Computed values

Crystal & System & Functional & Remark & Result \\
\hline
gas-phase dissociative ionization e⁻ + TiCl2(NMe2)2 → TiCl(NMe2)2 + Cl⁺ + 2 e⁻ & - & PBE0-D3(BJ)//ωB97X-D3(BJ) & not checked against measurements & thermochemical onset at 0 K 17.44 eV \\
non-crystalline In–Ga–Zn oxide with [In]:[Ga]:[Zn] = 2:1:3 & O atom (neighbours Zn at 1.91 Å (which has 4 O), Zn at 1.91 Å (4 O), Zn at 1.96 Å (4 O), Zn at 2.30 Å (5 O); 2.58 Å from the defect) at an O vacancy (charge +2; the missing O was bonded to 1 In and 2 Zn; nearest metals Zn at 2.2 Å, Zn at 2.3 Å, In at 2.4 Å, Zn at 3.1 Å and In at 3.1 Å) & HSE06 on r2SCAN geometries & such values missed their lab check; a learned potential made the glass & ¹⁷O quadrupolar coupling constant C_Q 4.41 MHz; asymmetry parameter of the nuclear quadrupole interaction 0.37 \\